Calculated properties

[r2SCAN+rVV10] the 180° domain wall on (100) in polar orthorhombic (Pca21) HfO2, with the tetragonal pattern kept and the polar layers shifted by half a cell, strained across the polar axis by 0% along a and +1.5% along b: mean bond length of Hf (inside a domain) = 2.150 Å, mean bond length of Hf (at the wall) = 2.157 Å, mean bond length of Hf (at the moving wall's transition state) = 2.143 Å
[r2SCAN+rVV10] (110) 180° domain wall in orthorhombic Pca21 Hf0.75Zr0.25O2, with the tetragonal pattern kept and the polar layers shifted by half a cell, cations ordered with one Zr in each 12-atom cell: mean bond length of Hf (inside a domain) = 2.144 Å, mean bond length of Zr (inside a domain) = 2.159 Å, mean bond length of Zr (at the wall) = 2.197 Å, mean bond length of Hf (at the wall) = 2.158 Å, mean bond length of Hf (at the moving wall's transition state) = 2.161 Å, mean bond length of Zr (at the moving wall's transition state) = 2.182 Å
[r2SCAN+rVV10] the 180° domain wall on (010) in polar orthorhombic (Pca21) Hf0.958Si0.042O2, with the tetragonal pattern kept and the polar layers in register, one random arrangement of 216 sites: mean bond length of Hf (inside a domain) = 2.142 Å, mean bond length of Si (inside a domain) = 1.847 Å, mean bond length of Hf (at the wall) = 2.175 Å
[r2SCAN+rVV10] anatase TiO2 with 4 Hf for Ti in 8 formula units, one quasi-random cell, stress-free, space group P21 (remark: not checked against measurements): mean bond length of Hf = 2.058 Å, shortest bond of Hf = 2.010 Å, effective coordination number of Hf = 5.9, largest displacement of Hf from its ideal site = 0.12 Å, mean bond length of Ti = 1.961 Å, shortest bond of Ti = 1.901 Å